Computed values

Compound & Symmetry & System & Theory & Remark & top zone-centre optical mode [cm^-1] \\
\hline
AcCuOTe & P4/nmm & - & HSE06 & without LO-TO splitting & 408 \\
Ta$_4$GaGeC$_2$ & P-6m2 & - & PET-OMat-S (machine-learned potential) & without LO-TO splitting & 652 \\
CaCdOTe & P6$_3$mc & - & MACE-MPA-0+D3(BJ) (machine-learned potential) & without LO-TO splitting & 451 \\
ScSb$_3$Se$_4$Te$_2$ & Pm & - & PET-OMat-S+D3(BJ) (machine-learned potential) & without LO-TO splitting & 231 \\
strontium tetrasulfide (SrS$_4$) & C2/c & - & PBEsol & without LO-TO splitting & 533 \\
Nb5CN4 & P-6m2 & - & MACE-MPA-0 (machine-learned potential) & without LO-TO splitting & 548 \\
Lu$_2$Zr$_2$Ag & I4/mmm & - & r2SCAN & without LO-TO splitting & 161 \\
Sr3Sc2O5Te & P4/mmm & - & r2SCAN & without LO-TO splitting & 750 \\
Hf$_2$Ge & I4/mcm & -3% biaxial strain in the (001) plane, other dimensions held & PBEsol & without LO-TO splitting & 278 \\
CdRhNiSn & F-43m & - & HISS & without LO-TO splitting & 186 \\
Zr$_2$Ni$_2$Si & Immm & - & PET-OMat-S (machine-learned potential) & without LO-TO splitting & 393 \\
Sc3GeSe2 & Immm & -1.5% uniaxial strain along [100] & r2SCAN & without LO-TO splitting & 263 \\